Simulation summary

When N<sub>i</sub> in Al<sub>8</sub>SbAs<sub>7</sub> (#216) (alloy with an ordered atomic arrangement) is calculated with r²SCAN, the minimum N–Al interatomic distance in charge state +1 is 1.82 Å, the minimum N–Al interatomic distance in charge state 0 is 1.81 Å and the minimum N–Al interatomic distance in charge state -3 is 1.89 Å.